the reaction SiI* → I* + Si* on Si-terminated TiSi(210) (axes b < c < a); r²SCAN+rVV10//rev-vdW-DF2 (remark: the same calculation in rev-vdW-DF2 missed its lab check); ETS − EIS, with the adsorbed reactant as initial state 0.15 eV
CH3NCH2(a) → CH3NCH(a) + H(a) on the Mo(110) facet; rev-vdW-DF2 (remark: this method missed its lab check); ETS − EIS, with the adsorbed reactant as initial state 0.35 eV; transition-state energy referenced to the vapour-phase reactant -2.31 eV
the reaction CoCp(CO)* → Co(CO)* + (Cp)* on Co/Si-terminated CoSi(100); optB88-vdW//rev-vdW-DF2 (remark: the same calculation in rev-vdW-DF2 missed its lab check); ETS − EIS, with the adsorbed reactant as initial state 1.22 eV
the reaction NO* → N* + O* on Co(0001); rev-vdW-DF2 (remark: this method missed its lab check); ETS − EIS, with the adsorbed reactant as initial state 0.97 eV
the reaction SiHF3* → SiHF2* + F* on Ru(0001); r²SCAN+rVV10//rev-vdW-DF2 (remark: the same calculation in rev-vdW-DF2 missed its lab check; the path may rise further; it probably has a faster way to split; only an estimate, as no saddle converged); ETS − EIS, with the adsorbed reactant as initial state 0.56 eV; transition-state energy referenced to the vapour-phase reactant 0.23 eV
HCOOH(a) → COOH(a) + H(a) on the W(110) facet; RPBE//rev-vdW-DF2; ETS − EIS, with the adsorbed reactant as initial state 0.37 eV; transition-state energy referenced to the vapour-phase reactant -0.41 eV
the reaction CH3CH(CH3)NH* → CH3CH(CH3)N* + H* on Al-terminated θ-CuAl2(001); rev-vdW-DF2 (remark: this method missed its lab check); ETS − EIS, with the adsorbed reactant as initial state 1.21 eV
the reaction CH3C(C)CH* → CH3CC* + CH* on Si-terminated TaSi2(10-12); RPBE//rev-vdW-DF2; ETS − EIS, with the adsorbed reactant as initial state 1.66 eV
reaction Pt(CH3C(O)CHC(CH2)O)* → Pt* + CH3C(O)CHC(CH2)O* on Si-terminated PtSi(011) (axes b < a < c); optB88-vdW//rev-vdW-DF2 (remark: the same calculation in rev-vdW-DF2 missed its lab check); ETS − EIS, with the adsorbed reactant as initial state 0.25 eV
reaction CoCp2* → Co(Cp)* + (Cp)* on Al/Co-terminated CoAl(110); RPBE//rev-vdW-DF2 (remark: the program warned about an electronic state; the saddle has no imaginary mode on a rigid slab; DFT didn't follow the whole path; the reactant is unbound in this method, so this means little); ETS − EIS, with the adsorbed reactant as initial state 0.89 eV
the reaction CH2CH* → C2H2* + H* on Si-terminated CoSi2(111); RPBE//rev-vdW-DF2; ETS − EIS, with the adsorbed reactant as initial state 1.07 eV
reaction Al(CH3CH(CH2)CH3)(acac)* → Al(acac)* + CH3CH(CH2)CH3* on Al-terminated RuAl(100), acac: acetylacetonate; r²SCAN+rVV10//rev-vdW-DF2 (remark: the same calculation in rev-vdW-DF2 missed its lab check; the top lies below the separated reactants or products); ETS − EIS, with the adsorbed reactant as initial state 1.14 eV
SiH3(a) → SiH2(a) + H(a) on the (110) face of CsCl-prototype RuSi terminated by both Ru and Si; rev-vdW-DF2 (remark: this method missed its lab check); ETS − EIS, with the adsorbed reactant as initial state 0.61 eV
surface reaction Al(N(CH3)2)Cl(ads) → AlCl(ads) + N(CH3)2(ads) on Al3Sc(111) with Al/Sc termination; optB88-vdW//rev-vdW-DF2 (remark: the same calculation in rev-vdW-DF2 missed its lab check); ETS − EIS, with the adsorbed reactant as initial state 0.70 eV
NH3(a) → NH2(a) + H(a) on the Rh(111) facet; r²SCAN+rVV10//rev-vdW-DF2 (remark: the same calculation in rev-vdW-DF2 missed its lab check; the slab's lower magnetic state isn't used); ETS − EIS, with the adsorbed reactant as initial state 1.38 eV; transition-state energy referenced to the vapour-phase reactant 0.12 eV
the reaction AlH(N(CH3)3)* → AlH* + N(CH3)3* on Al/Ni-terminated NiAl(110); RPBE//rev-vdW-DF2; ETS − EIS, with the adsorbed reactant as initial state 0.49 eV
CHCHC(a) → CCHC(a) + H(a) on the Ni(111) facet; rev-vdW-DF2 (remark: this method missed its lab check); ETS − EIS, with the adsorbed reactant as initial state 0.79 eV
adsorbed-state conversion of Ti(NH2)Br into Ti(HBr)(NH) on (100)-oriented TiN with nitrogen/titanium surface termination; r²SCAN+rVV10//rev-vdW-DF2 (remark: the same calculation in rev-vdW-DF2 missed its lab check); ETS − EIS, with the adsorbed reactant as initial state 3.48 eV
SiHCl3* → SiHCl2* + Cl* on Si-precovered Ni/Si-terminated NiSi(111) (2.6 Si/nm²), 1.16 nm² cell; rev-vdW-DF2 (remark: this method missed its lab check on clean surfaces' barriers); ETS − EIS, with the adsorbed reactant as initial state 1.15 eV; reverse activation barrier from the separately adsorbed products 1.90 eV; transition-state energy referenced to the vapour-phase reactant 0.75 eV
CHCHCHO(a) → CHCHCH(a) + O(a) on the Cu(111) facet; rev-vdW-DF2 (remark: this method missed its lab check); ETS − EIS, with the adsorbed reactant as initial state 1.52 eV
fragmentation of surface-bound Mo(NH)Cl2 into surface-bound MoCl2 and NH on the (001) face of beta-Mo2N terminated by molybdenum and nitrogen; r²SCAN+rVV10//rev-vdW-DF2 (remark: the same calculation in rev-vdW-DF2 missed its lab check); ETS − EIS, with the adsorbed reactant as initial state 1.04 eV
the reaction RhCl3* → RhCl2* + Cl* on Al/Rh-terminated RhAl(110); optB88-vdW//rev-vdW-DF2 (remark: the same calculation in rev-vdW-DF2 missed its lab check; it probably has a faster way to split); ETS − EIS, with the adsorbed reactant as initial state 0.06 eV; transition-state energy referenced to the vapour-phase reactant -4.54 eV
cyclo[C(CH3)CH2CH2CH2CH2]_ads → cyclo[C(CH3)CH2CH2CH2CH]_ads + H_ads at the iridium (211) surface; optB88-vdW//rev-vdW-DF2 (remark: the same calculation in rev-vdW-DF2 missed its lab check); ETS − EIS, with the adsorbed reactant as initial state 0.13 eV
the reaction CH3CH2CHC* → CH3CHCHC* + H* on Al/Ir-terminated IrAl(110); r²SCAN+rVV10//rev-vdW-DF2 (remark: the same calculation in rev-vdW-DF2 missed its lab check); ETS − EIS, with the adsorbed reactant as initial state 0.60 eV
the reaction AlH(CH3)2I* → AlH(CH3)2* + I* on Al-terminated γ-TiAl(110); r²SCAN+rVV10//rev-vdW-DF2 (remark: the same calculation in rev-vdW-DF2 missed its lab check; an adsorbate has partly split; only an estimate, as no saddle converged; the slab's lower magnetic state isn't used); ETS − EIS, with the adsorbed reactant as initial state 0.24 eV
the reaction Ti(CH2)* → Ti* + CH2* on Si-terminated C54-TiSi2(111); RPBE//rev-vdW-DF2 (remark: the saddle has no imaginary mode on a rigid slab); ETS − EIS, with the adsorbed reactant as initial state 0.81 eV
reaction Mo(N(CH3)2)* → Mo(CH3NCH2)* + H* on Si-terminated Mo5Si3(110); r²SCAN+rVV10//rev-vdW-DF2 (remark: the same calculation in rev-vdW-DF2 missed its lab check; the barrier may be too low, as DFT didn't follow the whole path); ETS − EIS, with the adsorbed reactant as initial state 0.89 eV
decomposition PF3* → PF2* + F* over MnP-structured RhSi (011), Si termination, axes b < a < c; RPBE//rev-vdW-DF2; ETS − EIS, with the adsorbed reactant as initial state 0.61 eV; transition-state energy referenced to the vapour-phase reactant 0.03 eV
the reaction Ta(CH3)2Cl* → Ta(CH3)Cl* + CH3* on Al-terminated Al3Ta(110); RPBE//rev-vdW-DF2 (remark: the saddle is mainly another motion than the bond's breaking); ETS − EIS, with the adsorbed reactant as initial state 0.39 eV